| Crystal | Case | Method | Remark | Reaction energy of the ligand's uptake [eV] |
|---|---|---|---|---|
| F-covered monoclinic HfO2(-111), 18.3 F atoms/nm² | reaction Hf* + F* + H2O(g) → Hf(OH)* + HF(g) at a top Hf atom (originally bonded to 6 F; already out on the surface, 6.3 Å from its lattice site), with surface reconstruction, 1.31 nm² surface cell | RPBE//r2SCAN+rVV10 | not checked against measurements; the surface has many rebuilt forms, and lower ones may exist; the surface is metastable, as it has a lower form | 1.44 |
| amorphous form of ZrF4 | reaction Zr(C2H5)2* + F* + C2H6(g) → Zr(C2H5)3* + HF(g) at a top Zr atom (originally bonded to 6 F), periodic surface cell, 1.39 nm² in area | HSE06-D3(BJ)//r2SCAN+rVV10 | not checked against measurements; one site of one small amorphous model | 2.73 |
| bare rutile SnO2(110) | reaction Sn(OiPr)3* + iPrOH(g) → Sn(OiPr)4* + H* (on O) at a top Sn atom (originally bonded to 5 O), 1.29 nm² cell | HSE06-D3(BJ)//r2SCAN+rVV10 | not checked against measurements; a state may be metastable; sensitive to the slab's thickness | -0.86 |
| sixfold-coordinated site on GaF3(01-12) | reaction Ga(OCH3)* + F* + Si(CH3)3(OCH3)(g) → Ga(OCH3)2* + SiF(CH3)3(g) at a top Ga atom (originally bonded to 6 F), periodic surface cell, 2.01 nm² in area | RPBE//r2SCAN+rVV10 | not checked against measurements; a state may be metastable | -0.25 |
| sixfold-coordinated site on the α-AlF3 (01-12) surface | reaction Al* + PMe3(g) → Al(PMe3)* at a top Al atom (originally bonded to 6 F), periodic surface cell, 1.92 nm² in area | rev-vdW-DF2//r2SCAN+rVV10 | not checked against measurements; a state may be metastable | -1.62 |
| β-ZrF4(100) with one added ZrF4 unit | reaction ZrI* + F* + HI(g) → ZrI2* + HF(g) at the added Zr atom (originally bonded to 6 F), periodic surface cell, 1.54 nm² in area | r2SCAN+rVV10 | not checked against measurements | 0.36 |
| LaF3 (0001) surface | reaction La* + F* + NH3(g) → La(NH2)* + HF(g) at a top La atom (originally bonded to 9 F), periodic surface cell, 1.33 nm² in area | RPBE//r2SCAN+rVV10 | not checked against measurements | 1.62 |
| SnF4(001) | reaction Sn(NMe2)3* + F* + Ga(NMe2)3(g) → Sn(NMe2)4* + GaF(NMe2)2(g) at a top Sn atom (originally bonded to 6 F), 1.65 nm² cell | rev-vdW-DF2//r2SCAN+rVV10 | not checked against measurements; a state may be metastable | 0.05 |
| CuCl (110) surface | reaction Cu(py)* + pyridine(g) → Cu(py)2* (py = pyridine) at a top Cu atom (originally bonded to 3 Cl), periodic surface cell, 1.60 nm² in area | RPBE//r2SCAN+rVV10 | not checked against measurements; the whole slab distorted, so it may not be the real surface | 0.01 |
| YF3(010) with a single YF3 unit added | reaction Y(acac)2* + F* + Hacac(g) → Y(acac)3* + HF(g) at the added Y atom (originally bonded to 6 F), periodic surface cell, 1.66 nm² in area | RPBE//r2SCAN+rVV10 | not checked against measurements | 1.05 |
| clean bixbyite Y2O3(111) | reaction Y(OCH3)* + CH3OH(g) → Y(OCH3)2* + H* (on O) at a top Y atom (originally bonded to 5 O), periodic surface cell, 1.94 nm² in area | RPBE//r2SCAN+rVV10 | not checked against measurements; a state may be metastable | -1.03 |
| amorphous form of HfOF2 | reaction Hf(C2H5)3* + F* + C2H6(g) → Hf(C2H5)4* + HF(g) at a top Hf atom (originally bonded to 6 F), periodic surface cell, 1.39 nm² in area | ωB97M-V//r2SCAN+rVV10 | not checked against measurements; one site of one small amorphous model | 2.96 |